Simulation summary

According to PBEsol, WMo₂Mn₆ (Fmmm) (remark: doubtful: the cell and its end members may not have kept one structure) has a ΔE_mix vs. I4/mmm Mn₂Mo and I4/mmm Mn₂W of 1.142 meV atom⁻¹.